Formula	Symmetry	System	Functional	Remark	Log10 of the vacancies per host atom needed to trap half of the O (100 °C)	Log10 of the vacancies per host atom needed to trap half of the O (400 °C)	Log10 of the vacancies per host atom needed to trap half of the O (800 °C)
niobium subnitride	P-31m, no. 162	V_N–O complex, lowest in energy of the symmetry-distinct N sites	r2SCAN	not checked against measurements; includes the vacancy's move to another kind of site	-23.8	-13.4	-8.5
Ti2CN	I41/amd	O trapped at a vacancy of N	r2SCAN+rVV10 on rescaled r2SCAN geometries	not checked against measurements; the lowest interstitial has a host atom off its site, which may take a high barrier to reach; in the undisturbed crystal it would dissolve less, bind to vacancies much more strongly and perhaps move faster	-78.0	-43.1	-26.9
molybdenum hemicarbide	Pbcn, no. 60	V_C–O complex	r2SCAN+rVV10 on rescaled r2SCAN geometries	not checked against measurements; the lowest interstitial has a host atom off its site, which may take a high barrier to reach; in the undisturbed crystal it would dissolve less, bind to vacancies more strongly and perhaps move faster	-19.3	-10.9	-6.9
molybdenum mononitride	Pnma, no. 62	V_N–O complex	RPBE on rescaled r2SCAN geometries	not checked against measurements; the lowest interstitial has a host atom off its site, which may take a high barrier to reach; in the undisturbed crystal it would dissolve less, bind to vacancies much more strongly and perhaps move faster	-50.8	-28.2	-17.6